First-principles data

| compound | space group | system | method | remark | isotropic component of the tin-119 hyperfine tensor [MHz] | anisotropic ¹¹⁹Sn hyperfine coupling constant b (A∥ = a + 2b) [MHz] |
|---|---|---|---|---|---|---|
| rutile SnO₂ | No. 136 | Mo_{Sn} center, charge 0, spin 1, about C2h symmetry, nucleus: Sn with 6 O at 2.05 to 2.07 Å, 3.72 Å from the atom with the most spin, mean of 2 alike | r2SCAN on HSE06 geometries | the isotropic part lacks core polarization | -94.8 | -1.78 |